Computed values

[r2SCAN with HSE06 band edges] LaRh2 on ZnO(0001) (remark: this method failed its lab check): electron barrier = -0.28 eV, hole barrier = 2.78 eV
[r2SCAN+rVV10 with HSE06 band edges] Pm-3m Ni3Ge(100) on F-43m GaP(100) (remark: this method failed a lab check: a barrier's change between two metals on one substrate): electron barrier = 1.64 eV, hole barrier = 0.57 eV
[r2SCAN with HSE06 band edges] NiSb on diamond(110) (remark: this method failed its lab check): electron barrier = 4.14 eV, hole barrier = 1.16 eV
[r2SCAN with hybrid band edges] InAs–a-Al0.7Ga0.3O1.09N0.27 interface (remark: a learned potential made the glass; this method failed its lab check): electron barrier = 2.385 eV, hole barrier = 2.309 eV
[r2SCAN with HSE06 band edges] AgZn on 3C-SiC(110) (remark: this method failed its lab check): electron barrier = 0.84 eV, hole barrier = 1.38 eV
[HSE06] substitutional O on the C site at the Mo(110)/4H-SiC(0001) interface, areal density 1.22 × 10¹⁴ cm⁻² (remark: the cell has a built-in field; an idealized interface; the same calculation in r2SCAN failed its lab check on Si and Ge): electron barrier = 1.79 eV, hole barrier = 1.35 eV
[r2SCAN with HSE06 band edges] ZrGe2 on AlGaN2(0001) (remark: this method failed its lab check): electron barrier = 1.58 eV, hole barrier = 2.61 eV
[r2SCAN with HSE06 band edges] Tl on ZnO(0001) (remark: this method failed its lab check): electron barrier = -0.49 eV, hole barrier = 2.99 eV